DFT results

| crystal | symmetry | theory | relative coherence contribution to the lattice thermal conductivity at 300 K (BTE, HSE06) [%] | κ_ph anisotropy ratio (max/min, 300 K, HSE06-BTE) | LTC in the most thermally resistive direction at 300 K from the phonon Boltzmann equation at the HSE06 level [W/(m·K)] | HSE06 average phonon linewidth-to-frequency ratio at 300 K [%] | direction-averaged lattice thermal conductivity κ_lat at 300 K from the HSE06 phonon BTE [W/(m·K)] |
|---|---|---|---|---|---|---|---|
| rhombohedral Li7NbO6 | R3, No. 146 | Boltzmann equation in the hybrid HSE06 | 24.31 | 1.38 | 3.05 | 5.3 | 3.44 |